compound & symmetry & system & theory & remark & top optical phonon [cm-1] \\
\hline
trigonal ordered Ga$_{0.25}$Al$_{0.75}$As$_{0.5}$Sb$_{0.5}$ & P3m1 & - & DFT-PBEsol & without LO-TO splitting & 353 \\
rhombohedral Sb$_3$Se$_2$ & R-3m & - & WC & without LO-TO splitting & 177 \\
rhombohedral Be$_3$HgS$_3$Se & R3m & +2% strain along the [11-20] axis, no transverse cell relaxation & DFT-PBEsol & without LO-TO splitting & 631 \\
hexagonal HgSrSi & P6$_3$/mmc & +2.4% strain along the [0001] axis, no transverse cell relaxation & DFT-PBEsol & without LO-TO splitting & 261 \\
orthorhombic Sc$_4$Sb$_3$Se & Cmmm & - & MACE-MPA-0 (machine-learned potential) & without LO-TO splitting & 221 \\
tetragonal AgHfZr & P4/nmm & - & DFT-PBEsol & without LO-TO splitting & 177 \\
monoclinic ordered Cs$_{0.5}$Rb$_{1.5}$TlInTe$_2$ & Pm & - & DFT-r2SCAN & without LO-TO splitting & 126 \\
NaICl6 & R-3 & - & DFT-HSE06 & without LO-TO splitting & 298 \\
monoclinic ordered In$_{0.5}$Ga$_{0.5}$Br$_3$ & C2 & - & r²SCAN+D3(BJ) & without LO-TO splitting & 221 \\
tetragonal Zn$_2$NbTi$_3$ & P4/mmm & - & PET-OMat-S (machine-learned potential) & without LO-TO splitting & 248 \\
Co4HfNbSi4 & Cmmm & +1.6% uniaxial strain along [100] & DFT-HSE06 & without LO-TO splitting & 542 \\
monoclinic P$_2$Se & P2$_1$/m & -0.75% (001) biaxial strain & DFT (LDA) & without LO-TO splitting & 458 \\
rhombohedral HfCdO$_3$ & R-3 & - & DFT-r2SCAN & without LO-TO splitting & 655 \\
WMoCoAl & F-43m & - & MACE-MPA-0 (machine-learned potential) & without LO-TO splitting & 291 \\
BaSrTe2 & R3m & - & PET-MAD-S 1.6 (machine-learned potential) & without LO-TO splitting & 145 \\
cubic ordered BaHf$_{0.5}$Zr$_{0.5}$O$_3$ & Fm-3m & -1% (001) biaxial strain & DFT-PBEsol & without LO-TO splitting & 832 \\